Simulation summary

[r2SCAN meta-GGA] MnAl2S2Se2 [P1]: magnetic moment per atom = 0.71 μB per atom
[TASK] CoNi3Pd2 [P3m1, no. 156]: magnetic moment per atom = 0.77 μB per atom
[r2SCAN meta-GGA] CaFeO2 [P4/mmm, no. 123]: magnetic moment per atom = 0.88 μB per atom
[PBEsol+SOC] Ba2O6RuZn [Fm-3m, no. 225], +2% uniaxial deformation along [111], cell otherwise fixed (remark: not the ground state): magnetic moment per atom = 0.20 μB per atom
[r2SCAN+rVV10] Br6MoNa2 [R-3, no. 148], ε_[11-20] = -4.5%, uniaxial: magnetic moment per atom = 0.22 μB per atom
[LDA+SOC] NiRh2 [Immm, no. 71], at the lattice parameters of IrRh2: magnetic moment per atom = 0.01 μB per atom
[HSE06 hybrid DFT] Co3N [P6_322, no. 182], ε_[0001] = -0.75%, uniaxial: magnetic moment per atom = 1.51 μB per atom
[HLE17] Bi2CoO6 [P-31m, no. 162], ε_[0001] = +0.8%, uniaxial: magnetic moment per atom = 0.33 μB per atom